When NaFeI4 [I-4] is calculated with DFT-HSE06, the net magnetic moment μ is 0.00 μB per atom.

We ran DFT-PBEsol on Ti2AuAg3 [P4mm] and found that its volume is 16.4 Å³/atom.